* InGaZnO₄ (amorphous, low density, 5.24 g/cm³), In atom (neighbours O at 2.03, 2.09, 2.14, 2.19 and 2.34 Å; H at 2.29 Å; nearest metal Ga at 2.99 Å; 2.29 Å from the defect) at interstitial H (charge 0; as H on metal; nearest metals In at 2.3 Å, Ga at 3.1 Å, In at 3.1 Å, Zn at 3.2 Å and In at 3.2 Å): HSE06 on r2SCAN geometries (remark: a learned potential made the glass; this method's Ga and In couplings were 30 to 70% too small in two measured radicals; the isotropic part lacks core polarization; this form is never the stable one in HSE06) isotropic hyperfine constant A_iso of ¹¹⁵In -237 MHz, smallest-magnitude eigenvalue of the In-115 hyperfine matrix -212 MHz, second-strongest principal hyperfine coupling to the indium-115 nucleus -248 MHz, largest-magnitude principal value of the ¹¹⁵In hyperfine tensor -249 MHz